First-principles data

## V3Mo2Rh (110) (#123), 8.6 Å thin film
r2SCAN+SOC results
remark: doubtful: it includes the strain energy of another functional's geometry
surface energy per unit area: 2.72 J/m²